Computed values

r2SCAN with HSE06 band edges gives an Ir(Zn) center in rhombohedral ZnInGaO₄ (R3m) (remark: an unsure finite-size correction; such peaks were too low in GaN) an E_em (radiative e⁻ capture, initial charge +3) of 0.69 eV.

r2SCAN with HSE06 band edges predicts that a Zn(Si) center in 4H-SiC (site 2b, first coordination shell 4 × C, average site–C distance 1.89 Å) (remark: such peaks were too low in GaN) has an E_em (radiative e⁻ capture, initial charge -1) of 1.44 eV.

r2SCAN with HSE06 band edges predicts that a Siᵢ center in triclinic ordered Hf₀.₅Zr₀.₅O₂ (P1̄) (chemically ordered alloy) (remark: a lower state may be missing; an unsure finite-size correction; such peaks were too low in GaN) has a luminescence band maximum for radiative capture of a hole by the defect with charge +2 of 1.37 eV.

r2SCAN with HSE06 band edges predicts that an Alᵢ center in cubic Sc₂O₃ (Ia3̄) (remark: a lower state may be missing; such peaks were too low in GaN) has a luminescence band maximum for radiative capture of a hole by the defect with charge 0 of 3.70 eV.

r2SCAN+rVV10 with HSE06 band edges gives a Tiᵢ center in sphalerite ZnTe (remark: a lower state may be missing; such peaks were too low in GaN) an E_em (radiative e⁻ capture, initial charge +2) of 1.45 eV.

r2SCAN+rVV10 with HSE06 band edges gives a Ruᵢ center in cubic AlSb (F4̄3m) (remark: a lower state may be missing; such peaks were too low in GaN) an E_em (radiative e⁻ capture, initial charge +1) of 1.18 eV.

r2SCAN with HSE06 band edges predicts that a Na(Si) center in α-Si₃N₄ (P31c) (at the 6c position, 4 × N at ⟨d⟩ = 1.74 Å) (remark: such peaks were too low in GaN) has a luminescence band maximum for radiative capture of a hole by the defect with charge -2 of 1.11 eV.

r2SCAN with HSE06 band edges predicts that a Niᵢ center in orthorhombic ZrO₂ (Pca2₁) (remark: a lower state may be missing; such peaks were too low in GaN) has an E_em (radiative e⁻ capture, initial charge +2) of 1.33 eV.

r2SCAN+rVV10 with HSE06 band edges predicts that a Siᵢ center in tungstenite (WS₂) (P6₃/mmc) (remark: a lower state may be missing; such peaks were too low in GaN) has a luminescence band maximum for radiative capture of a hole by the defect with charge +1 of 0.81 eV.

r2SCAN with HSE06 band edges predicts that a Cu(Al) center in α-AlF₃ (remark: such peaks were too low in GaN; this method missed its lab check on levels) has an E_em (radiative e⁻ capture, initial charge 0) of 4.53 eV.

r2SCAN with HSE06 band edges gives interstitial Zn in GaAl7N8 (Cm) (an ordered alloy) (remark: a lower state may be missing; such peaks were too low in GaN) a luminescence band maximum for radiative capture of a hole by the defect with charge 0 of 2.61 eV.

r2SCAN with HSE06 band edges gives a Feᵢ center in FeSi-type RuSi (remark: an unsure finite-size correction; a lower state may be missing; a charge may not be stable; such peaks were too low in GaN; this method missed its lab check on levels) an E_em (radiative e⁻ capture, initial charge +1) of 0.33 eV.

r2SCAN+rVV10 with HSE06 band edges gives O on P's site in In4AsP3 (P-43m) (an ordered alloy) (remark: a charge may not be stable; such peaks were too low in GaN; this method missed its lab check on levels) a luminescence band maximum for radiative capture of a hole by the defect with charge 0 of 0.80 eV.

r2SCAN with HSE06 band edges predicts that a Taᵢ center in ferroelectric LiNbO₃ (remark: a lower state may be missing; an unsure finite-size correction; a charge may not be stable; the guest may have taken a host atom's site; such peaks were too low in GaN) has a luminescence band maximum for radiative capture of a hole by the defect with charge +4 of 3.29 eV.

r2SCAN with HSE06 band edges + a polaron self-interaction correction predicts that La on Sn's site in rutile SnO2 (P42/mnm) (remark: such peaks were too low in GaN; this method missed its lab check on levels) has an E_em (radiative e⁻ capture, initial charge 0) of 0.82 eV.

r2SCAN with HSE06 band edges gives a Clᵢ center in c-In₂O₃ (remark: a lower state may be missing; a charge may not be stable; such peaks were too low in GaN) a luminescence band maximum for radiative capture of a hole by the defect with charge -1 of 1.14 eV.

r2SCAN+rVV10 with HSE06 band edges predicts that a Ti(Ge) center in alpha-GeTe (R3m) (remark: such peaks were too low in GaN; this method missed its lab check on levels) has an E_em (radiative e⁻ capture, initial charge +1) of 0.29 eV.

r2SCAN+rVV10 with HSE06 band edges gives a Li(Mo) center in molybdenite (MoS₂) (P6₃/mmc) (remark: a lower state may be missing; such peaks were too low in GaN) a luminescence band maximum for radiative capture of a hole by the defect with charge -2 of 0.89 eV.